Calculated properties

surface site with coordination number 5 on α-AlF3(01-12), ligand transfer F* + TiCl4 → Cl* + TiFCl3, which hands Cl to a top Al atom (originally bonded to 5 F; already with 1 Cl in place of as many F), simulation cell with a 1.92 nm² cross-section parallel to the surface; r2SCAN+rVV10 (remark: this method missed its lab check on barriers; no saddle was found; other bonds change too; the barrier may be largely the molecule's release from another site; the ligand ends on another atom); activation energy from the adsorbed state: 1.77 eV
GaP(110) slab, otherwise clean, reaction SH* → S* + H* (decomposition of an adsorbed fragment; the group's H moves to a surface P atom that is three or more bonds from its site, and its S atom bonds to a surface Ga atom that is two bonds from its site) at two bonded surface atoms (Ga-SH and P-H), calculated in a cell of 1.25 square nanometers; r2SCAN+rVV10 (remark: this method missed its lab check on barriers); activation barrier from the start of the path: 0.74 eV; backward barrier from an intermediate: 0.02 eV